Pd₂B (palladium boride) [Pnnm] was studied in HISS, where its electronic density of states near the Fermi level (within about 0.4 eV) equals 0.190 states/eV per atom.